Calculated properties

DFT (r2SCAN) run on GaSb:Sn (F-43m, [Sn] = 1.1×10²¹ cm⁻³, 6.25% of the Ga sublattice), periodic array of neutral dopants, at the undoped r2SCAN+rVV10 lattice, no spin-orbit coupling (remark: not checked against measurements) finished: energy of the conduction valley at L relative to the band edge (undoped host) = 0.195 eV, change on doping in the energy of the conduction valley at L relative to the band edge = -0.014 eV, energy of the conduction valley at 0.81 of the way from Γ to X relative to the band edge (undoped host) = 0.559 eV, change on doping in the energy of the conduction valley at 0.81 of the way from Γ to X relative to the band edge = -0.058 eV
rev-vdW-DF2 run on unmodified iridium (111), ordered monolayer of the phosphonic acid C7H9O3P (R-PO(OH)2 → RPO3H* + ½ H2, R = benzyl), 3.93 molecules per nm², 2 per cell (remark: not checked against measurements; a thicker slab probably binds a little more strongly) finished: reaction energy per molecule (from the uncoated surface and the gas, negative if favourable) = -1.66 eV, reaction energy per area (from the uncoated surface and the gas, negative if favourable) = -6.5 eV/nm²
r2SCAN+rVV10 run on rutile-type TiO2 with 1 Be and 1 W substituted on the Ti sublattice per 16-formula-unit cell, lowest arrangement found, stress-free, space group P1 (remark: not checked against measurements; the rutile cell is partly reconstructed; the rutile cell can't hold a distortion that may lower it) finished: mean bond length of Ti = 1.944 Å, shortest bond of Ti = 1.792 Å, effective coordination number of Ti = 5.7, largest displacement of Ti from its ideal site = 0.22 Å, mean bond length of W = 1.893 Å, shortest bond of W = 1.771 Å
PBEsol on r2SCAN geometries run on TiSi (Pnma), Re on Ti's site (remark: not checked against measurements) finished: solution energy (against bulk Re and bulk Ti) = 1.77 eV
DFT (r2SCAN) run on substitutional Zn (on Ti) at the (131) twin interface in Strukturbericht C54 TiSi2, 1.37 solute atoms per nm², with a the shortest axis and c the longest (remark: not checked against measurements) finished: segregation energy from the same sort of site in bulk TiSi2 (negative if bound) (most stable site) = -0.67 eV
collision-limit rate theory on PW6B95-D3(BJ)//ωB97X-D3(BJ) run on reaction CoCl2 + (CH3)3CNH2 → Co((CH3)3CNH)Cl + HCl in the gas phase (remark: the same calculation in ωB97M-V missed its lab check on rates; no saddle was found, and the real rate may be far lower; the pair may be trapped as a complex) finished: log10 of an upper bound on the rate constant in cm³ molecule⁻¹ s⁻¹ (100 °C, high-pressure limit) = -20.4, log10 of an upper bound on the rate constant in cm³ molecule⁻¹ s⁻¹ (200 °C, high-pressure limit) = -18.1, log10 of an upper bound on the rate constant in cm³ molecule⁻¹ s⁻¹ (300 °C, high-pressure limit) = -16.6, log10 of an upper bound on the rate constant in cm³ molecule⁻¹ s⁻¹ (400 °C, high-pressure limit) = -15.6
DFT (r2SCAN) run on cubic Si (Fd-3m, No. 227), interstitial F at the perfect 60° dislocation, Burgers vector 1/2⟨110⟩, line along ⟨110⟩, glide plane (111), core structure: glide set, with a 5/7 ring and its core atoms paired along the line, one defect per 15.4 Å of line (remark: this method missed its lab check; the clean dislocation would itself be charged) finished: binding energy to the dislocation (positive if they attract, charge +1) = 1.16 eV
r2SCAN+rVV10 run on α-cristobalite SiO2(101) surface with 4.9 OCH3 groups per nm², Cl atom (bonded to C of the surface) of reacted AlCl3 (split into AlCl2 (on O) and CH3Cl (with CH3 from the slab, with no bond to the surface)), coverage 0.61 per nm² (remark: other products may be lower) finished: bond length Cl-C (to the surface) = 1.79 Å, height above the adsorbate-free surface's top heavy atom = 0.6 Å